First-principles data

| crystal | space group | functional | result |
|---|---|---|---|
| hexagonal Ba2 Pb1 | P6_3/mmc, #194 | HSE06 hybrid DFT | net spin moment 0.00 μ_B/atom |
| cubic Mo1 Nb2 Ti1 | F-43m, #216 | r2SCAN meta-GGA | average volume per atom 16.9 Å³ per atom |
| FeN | F-43m | r2SCAN with the gap of HSE06, with independent particles | 193 nm k value of the film 1.91; thin-film refractive index (n) at λ = 193 nm 1.25 |
| Sr7LaTa4Nb2V2O24 | C2 | r2SCAN meta-GGA | average volume per atom 12.9 Å³ per atom |